Ba3Mg2Zn in P4/mmm, (101) surface, 11.7 Å film by r²SCAN+SOC → work function φ 2.59 eV
hexagonal MnCoGe in P63/mmc, Ga substituting for Ge, 1 in 12 by r²SCAN+rVV10 (remark: doubtful: it includes the strain energy of another functional's geometry) → energy of substitution -0.08 eV
La2Pt3InGe4 in P-4m2, neutral La-on-Pt antisite (4-fold site), 30-atom cell by AM05 → average DOS within approximately ±0.4 eV of the Fermi level 0.411 states/eV per atom
CaSc4Ga5 in P4/mmm by PET-OMAD-S (machine-learned potential) → bulk modulus K 69 GPa
GeSi₅(100) slab in Pmn2₁, no. 31, 7.7 Å layer with hydrogen surface passivation by hybrid DFT (HSE06) → computed lowest direct band-gap energy E_dir 1.821 eV, E_surf with the bulk solid and H₂ molecules as reference states 0.139 J m-2
Ba3Mg2 in P4/mmm by PET-OMAD-S (machine-learned potential) → formation energy -0.03 eV/atom
Ca6S5 in C2/m by DFT (r2SCAN) → formation energy -2.21 eV/atom
AlCuPt₂ in I4/mmm, no. 139 by MACE-MPA-0 (machine-learned potential) (remark: without LO-TO splitting) → ω_max(Γ) 242 1/cm
Sc4PdCu2Ga in R-3m, (10-10) surface, 4.0 Å film by PET-OMat-S (machine-learned potential) → E_surf 1.33 J m-2
Sc2Ge2Se5 in Cm by DFT-PBEsol → V/N 22.8 A^3/atom
HfTi4N5 in I4/mmm, Ta substituting for Hf, 1 in 5 by r²SCAN+SOC → average DOS within approximately ±0.4 eV of the Fermi level 0.411 states/eV per atom
L12 Ir₃Ti, substitutional vanadium on the Ti site, substituted fraction x = 1/8 by DFT (r2SCAN) → average DOS within approximately ±0.4 eV of the Fermi level 0.666 states/eV per atom
Ga₈Ru₅CoFe₂ in I4/mmm, no. 139 by BEEF-vdW → average DOS within approximately ±0.4 eV of the Fermi level 0.777 states/eV per atom, spin polarization ratio near the Fermi energy -30.99 %, maximum site-projected spin moment 1.947 μB
AlRu₂Nb in Fm3̄m, no. 225, Mn_Al, substituted fraction x = 1/8 by DFT-PBEsol → average DOS within approximately ±0.4 eV of the Fermi level 0.270 states/eV per atom, spin polarization ratio near the Fermi energy 28.92 %, total magnetization of the cell 4.119 μB, maximum site-projected spin moment 3.477 μB
FeCaGe₂O₆ in C2/c, no. 15 by DFT-PBEsol → V/N 11.8 A^3/atom
ZnCd₂S₂Te in Imm2, no. 44 by SG4 (remark: doubtful: it includes the strain energy of another functional's geometry) → formation energy -0.47 eV/atom